At the r²SCAN+rVV10 level, Mg$_6$SnO$_7$ (#166) shows an electron effective mass m* of 0.65 m_0. At the DFT-PBE level, Sc5Ru3 (P63/mcm) shows an average volume per atom of 19.1 Å³ per atom.